| Crystal | Symmetry | Method | Magnetic moment [μB/atom] |
|---|---|---|---|
| hexagonal HfIrSn | P-62m, no. 189 | r2SCAN meta-GGA | 0.0 |
| triclinic silver dichromate | P-1, no. 2 | r2SCAN meta-GGA | 0.0 |
| rhombohedral Fe4AlSi3 | R3, no. 146 | r2SCAN meta-GGA | 0.7 |
| orthorhombic YFe4Si2 | Pnnm, no. 58 | r2SCAN meta-GGA | 1.3 |